## Hf-doped Rh(110) (one substitutional dopant, site 5.2 Å below the surface)
RPBE on rescaled rev-vdW-DF2 geometries results
remark: the same calculation in rev-vdW-DF2 missed its lab check on pure metals
substitution energy of Hf for Rh relative to bulk Hf and bulk Rh: -2.45 eV

## hexagonal MoSi$_2$(10-11) surface (Si-terminated) containing one Cu-on-Mo point defect at a depth of 4.6 Å
rev-vdW-DF2 results
remark: this method missed its lab check on pure metals
substitution energy of Cu for Mo relative to bulk Cu and bulk Mo: 2.73 eV

## substitutional Al at the Ni site 0.5 Å below the Ni/Si-terminated NiSi(111) surface, axes b < a < c
RPBE on rescaled rev-vdW-DF2 geometries results
remark: the same calculation in rev-vdW-DF2 missed its lab check on pure metals
incorporation energy of Al in place of Ni with respect to crystalline Al and ferromagnetic crystalline Ni: 0.39 eV
segregation energy ΔE$_{seg}$ referenced to a like site 4.0 Å beneath the surface (negative values favour this site): -1.40 eV

## C in place of one Si atom in the top plane of the Si/Ti-terminated C54-TiSi2(131) surface, axes a < b < c, C relaxes off the site
RPBE on rescaled rev-vdW-DF2 geometries results
remark: the same calculation in rev-vdW-DF2 missed its lab check on pure metals
substitution energy of C for Si (C referenced to gas-phase CH$_4$ minus 2 H$_2$, Si to solid Si): 3.13 eV
segregation energy ΔE$_{seg}$ referenced to a like site 4.6 Å beneath the surface (negative values favour this site): -1.28 eV